| Formula | Symmetry | System | Method | Mean outward shift of the defect site's first shell of neighbours [Å] | Largest shift of a host atom [Å] |
|---|---|---|---|---|---|
| spinel CdGa2O4 | Fd-3m, no. 227 | neutral cadmium vacancy (V_{Cd}), simulation box of 28 atoms | DFT (r2SCAN) | 0.045 | 0.093 |
| rhombohedral B12AsP | R3m, no. 160 | neutral boron vacancy (V_{B}) (site 3 of 4), simulation box of 56 atoms | DFT (r2SCAN) | 0.038 | 0.300 |
| rhombohedral Y2ScInN4 | R3m, no. 160 | neutral yttrium-on-indium antisite (Y_{In}), simulation box of 32 atoms | DFT (PBE) | 0.015 | 0.046 |
| trigonal Sn5Si7 | P3m1, no. 156 | neutral silicon vacancy (V_{Si}) (site 2 of 7), simulation box of 36 atoms | DFT (PBE) | -0.351 | 0.384 |